FeB<sub>2</sub>N<sub>3</sub> (space group R32, #155) (spins antiparallel between neighbouring (10-10) planes) was studied in r2SCAN, where its total magnetic moment per atom equals 0.0 μ_B/atom. Within PBEsol, CoCu3 (space group Cmmm) is found to have a total magnetic moment per atom of 0.3 μ_B/atom. Within PBEsol, Ga<sub>2</sub>MnS<sub>4</sub> (space group I-4, #82) (spins antiparallel between neighbouring (001) planes) is found to have a total magnetic moment per atom of 0.0 μ_B/atom. Within rVV10, CrTiI<sub>6</sub> (space group R3, #146) is found to have a total magnetic moment per atom of 0.5 μ_B/atom. CaMn<sub>2</sub>SbBi (space group P3m1, #156) ([11-20] axis strained uniaxially by -1.6%) was studied in PBEsol, where its total magnetic moment per atom equals 0.0 μ_B/atom. Within LAK, VPtSe4 (space group P2/m) is found to have a total magnetic moment per atom of 0.2 μ_B/atom. MnFeGe2 (space group P6/mmm) (+0.5% biaxial strain in the (0001) plane) was studied in PBE, where its total magnetic moment per atom equals 0.7 μ_B/atom. Within PBE, Ag2Co7Sn3 (space group P3m1) is found to have a total magnetic moment per atom of 0.7 μ_B/atom. Within LDA, VTiO<sub>4</sub> (space group Cmmm, #65) is found to have a total magnetic moment per atom of 0.2 μ_B/atom. ordered MnSe<sub>0.25</sub>Te<sub>0.75</sub> (space group P-6m2, #187) was studied in PBE (remark: not the ground state), where its total magnetic moment per atom equals 2.0 μ_B/atom. Within PBEsol, Al<sub>4</sub>PtCoCu<sub>2</sub> (space group Cmmm, #65) (under biaxial strain of +1% in the (100) plane) is found to have a total magnetic moment per atom of 0.1 μ_B/atom. CoMnOS (space group Cm, #8) ([010] axis strained uniaxially by -2%) was studied in PBE+D2, where its total magnetic moment per atom equals 0.0 μ_B/atom. Within r2SCAN0, Na<sub>2</sub>H<sub>4</sub>NiSe<sub>2</sub>O<sub>10</sub> (space group P-1, #2) (under biaxial strain of -1% in the (100) plane) is found to have a total magnetic moment per atom of 0.1 μ_B/atom. MnPS<sub>3</sub> (space group C2/m, #12) was studied in optB88-vdW (remark: not the ground state), where its total magnetic moment per atom equals 1.0 μ_B/atom. Within PBEsol, BaMnO3 (space group P63mc) (spins alternating (0001) planes) is found to have a total magnetic moment per atom of 0.0 μ_B/atom. NiBr<sub>2</sub> (space group R-3m, #166) (under biaxial strain of +1.6% in the (0001) plane) was studied in r2SCAN+rVV10, where its total magnetic moment per atom equals 0.7 μ_B/atom.